Computed values

Compound & Space group & System & Method & Na–Ga nearest-neighbour bond length for charge +1 [Å] \\
\hline
zinc-blende GaP & F-43m & interstitial Na & HSE06 & 2.53 \\